First-principles data

| Crystal | Space group | System | Functional | Result |
|---|---|---|---|---|
| BaAu2Ge2 | I4/mmm | - | DFT (r2SCAN) | gold electric field gradient (Vzz) 3.02 ×10²¹ V/m²; ηQ(Au) 0.00 |
| 2H-CuScO2 | - | free carriers (electrons) | r²SCAN+SOC | maximum S²σ/τ at room temperature for abs(S) ≥ 100 μV/K 15 ×10¹⁰ W/(m K² s) |
| LaAu2Si2 | I4/mmm | - | DFT (r2SCAN) | magnitude of e²qQ/h at the Au site 162 MHz; max. NQR freq. (Au) 81.2 MHz; silicon electric field gradient (Vzz) 0.96 ×10²¹ V/m² |
| BiTeSe3 | P21/m | free carriers (electrons) | HSE06+SOC | maximum PF/τ at 900 K 0.071 ×10¹⁰ W/(m K² s) |